DFT results

## monoclinic PdNi (C2/m, #12), (001) facet, d_slab = 13.0 Å
LDA results
density of states within about 0.2 eV of the Fermi level: 1.652 states/eV per atom
spin polarisation near the Fermi level: -76.21 %
largest spin moment on one atom: 0.824 μB

## TiNiGe2 (Pmn21), (100) surface, 7.7 Å film
r²SCAN results
density of states within about 0.2 eV of the Fermi level: 0.588 states/eV per atom

## aluminium, (111)-oriented film, approx. thickness 12 Å, Sn instead of the outermost Al
LDA results
remark: doubtful: the k-mesh, or the interpolation on it, may be too coarse
density of states within about 0.2 eV of the Fermi level: 0.422 states/eV per atom

## rhombohedral AuBiAsCl (R3m, #160)
vdW-DF-C09 results
density of states within about 0.2 eV of the Fermi level: 0.662 states/eV per atom
mean Fermi velocity: 4.496 10⁵ m/s

## tetragonal Fe2PCl (P4mm, #99), 2D slab, N = 4 layers
rev-vdW-DF2 results
remark: doubtful
density of states within about 0.2 eV of the Fermi level: 0.726 states/eV per atom

## tetragonal Zn3Ge (I4/mmm, #139), (100) facet, d_slab = 8.1 Å
PBE results
remark: doubtful
density of states within about 0.2 eV of the Fermi level: 0.370 states/eV per atom

## hexagonal TaNbN2 (P-6m2, #187), (11-20) facet, d_slab = 4.4 Å
PBE results
density of states within about 0.2 eV of the Fermi level: 0.914 states/eV per atom

## monoclinic CuIn2 (C2/m, #12), (010) facet, d_slab = 8.6 Å
RPBE results
remark: doubtful
density of states within about 0.2 eV of the Fermi level: 0.499 states/eV per atom

## IrMn (P4/mmm), (110) surface, 3.7 Å film
LDA results
density of states within about 0.2 eV of the Fermi level: 1.450 states/eV per atom
spin polarisation near the Fermi level: 12.94 %

## 3R-NbS2 (R3m), sheet, 1 layer
rev-vdW-DF2 results
density of states within about 0.2 eV of the Fermi level: 0.864 states/eV per atom

## rock-salt ScBi (Fm-3m), (001) surface, 8.9 Å film
LDA results
density of states within about 0.2 eV of the Fermi level: 0.225 states/eV per atom

## orthorhombic TiNbSi4 (F222, #22)
PBE results
density of states within about 0.2 eV of the Fermi level: 0.263 states/eV per atom